Within HSE06 on r2SCAN geometries, an O atom (neighbours Ga at 1.93 Å (which has 4 O), Ga at 1.97 Å (5 O), Ga at 1.99 Å (3 O), Zn at 2.07 Å (4 O); 3.2 Å from the defect) at an O vacancy holding one H (charge 0; as H on metal; the missing O was bonded to 3 Ga; nearest metals Ga at 1.7 Å, Ga at 2.0 Å, Ga at 2.0 Å, Zn at 3.5 Å and Ga at 3.5 Å) in amorphous Ga-Zn-O with Ga:Zn = 2:1 (remark: not checked against measurements; a learned potential made the glass; this form is never the stable one in HSE06) is found to have an A_iso(¹⁷O) of -59.1 MHz, a smallest-magnitude principal value of the ¹⁷O hyperfine tensor of -52.1 MHz, a principal ¹⁷O hyperfine coupling constant of intermediate magnitude of -52.2 MHz and a principal value of A(¹⁷O) with the largest magnitude of -73.0 MHz.
An O atom (neighbours Zn at 2.07 Å (which has 5 O), In at 2.09 Å (4 O), In at 2.12 Å (5 O), Zn at 2.13 Å (4 O); 2.48 Å from the defect) at an O vacancy holding one H (charge 0; as H on metal; the missing O was bonded to 2 In and 1 Zn; nearest metals In at 2.0 Å, In at 2.0 Å, Zn at 2.2 Å, Ga at 2.9 Å and Ga at 3.0 Å) in amorphous InGaZnO4 (a-InGaZnO4) was studied in DFT-r2SCAN (remark: not checked against measurements; a learned potential made the glass; it may ionize in a larger cell; this form is never the stable one in HSE06), where its A_iso(¹⁷O) equals -27.9 MHz, its smallest-magnitude principal value of the ¹⁷O hyperfine tensor equals -17.7 MHz, its principal ¹⁷O hyperfine coupling constant of intermediate magnitude equals -18.3 MHz and its principal value of A(¹⁷O) with the largest magnitude equals -47.7 MHz.
Within DFT-r2SCAN, an O atom (neighbours Ga at 1.82 Å (which has 3 O), Zn at 1.93 Å (5 O), Ga at 2.00 Å (5 O); 3.63 Å from the defect) at an O vacancy holding one H (charge 0; as H on metal; the missing O was bonded to 3 Ga; nearest metals Ga at 1.8 Å, Ga at 1.9 Å, Ga at 2.5 Å, Ga at 3.0 Å and Zn at 3.0 Å) in amorphous Ga-Zn oxide (Ga:Zn = 5:1) (remark: not checked against measurements; a learned potential made the glass; this form is never the stable one in HSE06) is found to have an A_iso(¹⁷O) of -33.1 MHz, a smallest-magnitude principal value of the ¹⁷O hyperfine tensor of -21.8 MHz, a principal ¹⁷O hyperfine coupling constant of intermediate magnitude of -22.2 MHz and a principal value of A(¹⁷O) with the largest magnitude of -55.2 MHz.
Within LAK on r2SCAN geometries, an O atom (neighbours Ga at 1.86 Å (which has 4 O), Ga at 1.95 Å (5 O), Ga at 2.15 Å (5 O); 2.62 Å from the defect) at an O vacancy with one H 3.0 Å away (charge 0; as H on metal; the missing O was bonded to 3 Ga; the metals nearest to the vacant site are Ga at 1.2 Å, Ga at 1.8 Å, Ga at 2.5 Å, Ga at 3.1 Å and Ga at 3.2 Å) in amorphous Ga2O3 (a-Ga2O3) (remark: not checked against measurements; a learned potential made the glass; this form is never the stable one in HSE06) is found to have an A_iso(¹⁷O) of -50.1 MHz, a smallest-magnitude principal value of the ¹⁷O hyperfine tensor of -36.1 MHz, a principal ¹⁷O hyperfine coupling constant of intermediate magnitude of -36.6 MHz and a principal value of A(¹⁷O) with the largest magnitude of -77.6 MHz.
An O atom (neighbours Ga at 1.91 Å (which has 3 O), In at 2.10 Å (5 O), In at 2.14 Å (6 O); 2.6 Å from the defect) at an O vacancy with one H 2.2 Å away (charge 0; as H on metal; the missing O was bonded to 3 Ga; the metals nearest to the vacant site are Ga at 1.6 Å, Ga at 1.7 Å, Ga at 2.4 Å, Ga at 3.7 Å and Ga at 3.7 Å) in amorphous indium gallium zinc oxide with an atomic ratio of In:Ga:Zn = 1:4:1 was studied in DFT-r2SCAN (remark: not checked against measurements; a learned potential made the glass; this form is never the stable one in HSE06), where its A_iso(¹⁷O) equals 2.3 MHz, its smallest-magnitude principal value of the ¹⁷O hyperfine tensor equals 6.2 MHz, its principal ¹⁷O hyperfine coupling constant of intermediate magnitude equals -7.2 MHz and its principal value of A(¹⁷O) with the largest magnitude equals 8.0 MHz.
An O atom (neighbours Ga at 1.96 Å (which has 5 O), Ga at 1.99 Å (4 O), In at 2.31 Å (6 O), In at 2.41 Å (7 O); 2.33 Å from the defect) at an O vacancy with one H 3.1 Å away (charge 0; as H on metal; the missing O was bonded to 1 In and 2 Ga; the metals nearest to the vacant site are Ga at 1.9 Å, Ga at 2.2 Å, In at 2.2 Å, Ga at 2.6 Å and Ga at 3.5 Å) in amorphous In-Ga-O with In:Ga = 1:1 was studied in DFT-r2SCAN (remark: not checked against measurements; a learned potential made the glass; it may ionize in a larger cell; this form is never the stable one in HSE06), where its A_iso(¹⁷O) equals -38.3 MHz, its smallest-magnitude principal value of the ¹⁷O hyperfine tensor equals -29.0 MHz, its principal ¹⁷O hyperfine coupling constant of intermediate magnitude equals -29.2 MHz and its principal value of A(¹⁷O) with the largest magnitude equals -56.8 MHz.
An O atom (neighbours Ga at 1.82 Å (which has 5 O), In at 2.08 Å (5 O), In at 2.27 Å (5 O); 3.35 Å from the defect) at an O vacancy with one H 2.7 Å away (charge 0; as H on metal; the missing O was bonded to 2 In and 2 Ga; the metals nearest to the vacant site are In at 1.9 Å, Ga at 2.1 Å, In at 2.2 Å, Ga at 2.5 Å and Ga at 3.6 Å) in amorphous In-Ga-O with In:Ga = 2:1 was studied in LAK on r2SCAN geometries (remark: not checked against measurements; a learned potential made the glass; this form is never the stable one in HSE06), where its A_iso(¹⁷O) equals -32.0 MHz, its smallest-magnitude principal value of the ¹⁷O hyperfine tensor equals -25.0 MHz, its principal ¹⁷O hyperfine coupling constant of intermediate magnitude equals -25.2 MHz and its principal value of A(¹⁷O) with the largest magnitude equals -45.7 MHz.
Within HSE06 on r2SCAN geometries, an O atom (neighbours Ga at 1.82 Å (which has 3 O), Ga at 1.86 Å (4 O), Zn at 1.96 Å (4 O); 3.21 Å from the defect) at an O vacancy holding one H (charge 0; as H on metal; the missing O was bonded to 1 Ga and 2 Zn; nearest metals Zn at 1.8 Å, Zn at 2.1 Å, Zn at 2.7 Å, Ga at 2.7 Å and Zn at 2.8 Å) in amorphous Ga-Zn oxide (Ga:Zn = 1:5) (remark: not checked against measurements; a learned potential made the glass; this form is never the stable one in HSE06) is found to have an A_iso(¹⁷O) of -55.5 MHz, a smallest-magnitude principal value of the ¹⁷O hyperfine tensor of -40.0 MHz, a principal ¹⁷O hyperfine coupling constant of intermediate magnitude of -40.7 MHz and a principal value of A(¹⁷O) with the largest magnitude of -85.8 MHz.
Within DFT-r2SCAN, an O atom (neighbours Ga at 1.87 Å (which has 4 O), Ga at 1.89 Å (3 O), Ga at 1.92 Å (5 O); 3.05 Å from the defect) at an O vacancy with one H 2.5 Å away (charge 0; as H on metal; the missing O was bonded to 1 In and 3 Ga; the metals nearest to the vacant site are Ga at 1.8 Å, Ga at 2.0 Å, Ga at 2.3 Å, In at 2.6 Å and Ga at 3.2 Å) in amorphous In-Ga-O with In:Ga = 1:2 (remark: not checked against measurements; a learned potential made the glass; this form is never the stable one in HSE06) is found to have an A_iso(¹⁷O) of -41.8 MHz, a smallest-magnitude principal value of the ¹⁷O hyperfine tensor of -33.3 MHz, a principal ¹⁷O hyperfine coupling constant of intermediate magnitude of -33.6 MHz and a principal value of A(¹⁷O) with the largest magnitude of -58.6 MHz.
Within DFT-r2SCAN, an O atom (neighbours Zn at 1.95 Å (which has 4 O), Zn at 2.07 Å (3 O), In at 2.24 Å (5 O), In at 2.30 Å (6 O); 2.66 Å from the defect) at an O vacancy with one H 2.7 Å away (charge 0; as H on metal; the missing O was bonded to 1 In and 3 Zn; the metals nearest to the vacant site are Zn at 1.9 Å, Zn at 2.0 Å, In at 2.2 Å, Zn at 2.2 Å and Zn at 3.1 Å) in amorphous indium gallium zinc oxide with an atomic ratio of In:Ga:Zn = 5:1:6 (remark: not checked against measurements; a learned potential made the glass; it may ionize in a larger cell; this form is never the stable one in HSE06) is found to have an A_iso(¹⁷O) of -39.8 MHz, a smallest-magnitude principal value of the ¹⁷O hyperfine tensor of -34.5 MHz, a principal ¹⁷O hyperfine coupling constant of intermediate magnitude of -35.4 MHz and a principal value of A(¹⁷O) with the largest magnitude of -49.6 MHz.
Within LAK on r2SCAN geometries, an O atom (neighbours Ga at 1.88 Å (which has 3 O), Ga at 1.90 Å (4 O), Ga at 1.95 Å (4 O); 2.96 Å from the defect) at an O vacancy with one H 2.2 Å away (charge 0; as H on metal; the missing O was bonded to 2 In and 1 Ga; the metals nearest to the vacant site are Ga at 1.7 Å, In at 2.0 Å, In at 2.4 Å, Ga at 3.4 Å and Zn at 3.5 Å) in amorphous indium gallium zinc oxide with an atomic ratio of In:Ga:Zn = 3:1:2 (remark: not checked against measurements; a learned potential made the glass; this form is never the stable one in HSE06) is found to have an A_iso(¹⁷O) of -47.7 MHz, a smallest-magnitude principal value of the ¹⁷O hyperfine tensor of -38.7 MHz, a principal ¹⁷O hyperfine coupling constant of intermediate magnitude of -39.2 MHz and a principal value of A(¹⁷O) with the largest magnitude of -65.1 MHz.